Calculated properties

Formula	Case	Theory	Remark	Result
amorphous In-Ga-Zn-O (In:Ga:Zn = 1:4:1)	12 Zn atoms, undefected host, quenched structure no. 7	LAK on r2SCAN geometries	such values missed their lab check; a learned potential made the glass	absolute zinc-67 quadrupolar coupling C_Q averaged over all zinc atoms 24.0 MHz; average absolute nuclear quadrupole coupling constant (C_Q) of ⁶⁷Zn for the 7 sites with 4-fold oxygen coordination 28.6 MHz; average absolute nuclear quadrupole coupling constant (C_Q) of ⁶⁷Zn for the 5 sites with 5-fold oxygen coordination 17.4 MHz
amorphous In-Ga-Zn oxide (In:Ga:Zn = 2:1:2)	28 Zn atoms, defect-free, quenched sample 7	LAK on r2SCAN geometries	such values missed their lab check; a learned potential made the glass	absolute zinc-67 quadrupolar coupling C_Q averaged over all zinc atoms 19.0 MHz; average absolute nuclear quadrupole coupling constant (C_Q) of ⁶⁷Zn for the 23 sites with 4-fold oxygen coordination 20.0 MHz; average absolute nuclear quadrupole coupling constant (C_Q) of ⁶⁷Zn for the 5 sites with 5-fold oxygen coordination 14.6 MHz